DFT results

| Formula | Case | Functional | Remark | Result |
|---|---|---|---|---|
| hydroxylated α-cristobalite SiO2(101) (single silanols, 4.9 OH/nm²) | band of the bend of OH bonded to Ta (mixed with the motion of the slab's own bonds; the 2nd highest in wavenumber of 3 such; 3 modes per cell) at the reacting site before the step Ta-O-H* + HfCl4 → Ta-O-HfCl3* + HCl (earlier: TaCl5 binds at O-H and loses Cl as HCl, then H2O replaces the grafted group's Cl with OH, releasing HCl (four times)), computational cell 1.6 nm² in area | PBEsol | not checked against measurements; less sure, as it couples to atoms that were held; rough, from few k-points | infrared intensity (per cell, summed over both in-plane directions) 370 km/mol |
| clean Si(001)-(2×1) surface | band of the bend of GeH bonded to three Si (2 modes per cell) at the reacting site after the step SiH4(g) → SiH3* + H* (at neighbouring atoms of two dimers in one row (bare Ge and bare Ge)), computational cell 2.4 nm² in area | r2SCAN+rVV10 | not checked against measurements; the product may have lower forms | infrared intensity (per cell, field normal to the surface) 0.0 km/mol |
| β-Si3N4(0001) with surface densities of 6.0 nm⁻² for NH2 and 6.0 nm⁻² for NH | band of the bend of NH bonded to two Si (mixed with the wag of NH2 bonded to Si; torsion of NH2 bonded to Si; the lower in wavenumber of 2 such; one mode per cell) at the reacting site after the step Mo(CO)6 → Mo(CO)5* + CO, computational cell 1.5 nm² in area | PBEsol | not checked against measurements; the product may have lower forms; less sure, as it couples to atoms that were held | infrared intensity (per cell, field normal to the surface) 2.4 km/mol |